DFT results

DFT (PBEsol) run on Mg2GaAl2(001) slab [P2/m], 13.8 Å film finished: work function φ = 4.20 eV
HSE06 hybrid DFT run on MgPtIn(110) slab [F-43m], 6.7 Å film finished: work function φ = 3.89 eV
HSEsol run on CaAuAl2(001) slab [Cmcm], 7.0 Å film finished: work function φ = 4.02 eV
r2SCAN+SOC run on HfTa2Nb2(10-11) slab [R-3m], 11.7 Å film finished: work function φ = 3.68 eV
r2SCAN meta-GGA run on Hf3ZrBi2P2(11-20) slab [P3m1], 7.6 Å film finished: work function φ = 4.08 eV
HSE06 hybrid DFT run on Hf3Al2 [P42/mnm], (100) surface, 3.7 Å film finished: work function φ = 3.97 eV
r2SCAN meta-GGA run on Ti5NbCo4(110) slab [P4/mmm], 4.2 Å film (remark: doubtful) finished: work function φ = 4.11 eV
HSE03 run on ZrPdAg [P63/mmc], (11-20) surface, 4.7 Å film (remark: doubtful) finished: work function φ = 4.18 eV
SOGGA run on Y2CuAs2(11-20) slab [P63/mmc], 8.1 Å film finished: work function φ = 3.63 eV
HSE06 hybrid DFT run on Pd2Au2Bi(100) slab [P4/mbm], 3.6 Å film finished: work function φ = 4.78 eV
HSE06 hybrid DFT run on Sc6Se5S(010) slab [C2/m], 17.1 Å film finished: work function φ = 2.84 eV
HISS run on Zr4CoAg(101) slab [P4/mcc], 8.3 Å film finished: work function φ = 3.40 eV
HSE06 hybrid DFT run on Pt, (10-10) film, about 10 Å thick, with Rh for the outermost Pt finished: work function φ = 4.90 eV
GAM run on Au5Cu2(110) slab [C2/c], 8.9 Å film finished: work function φ = 4.75 eV
rev-vdW-DF2 run on BaGa2Ge2 [P-3m1], (10-11) surface, 10.0 Å film (remark: doubtful) finished: work function φ = 3.55 eV
TASK run on Ru3Ir2NiAl2, (110)-oriented slab, about 8 Å thick (on the ordered crystal's own axes), with Ga for the outermost Al finished: work function φ = 4.75 eV